Calculated properties

[MACE-MPA-0 (machine-learned potential)] TiIrO4 (Cmmm), +1% uniaxial strain along [001]: volume = 11.1 Å3/atom
[PBEsol] Sr2HfTiO6 (Amm2), -2.4% biaxial strain in the (010) plane: volume = 12.5 Å3/atom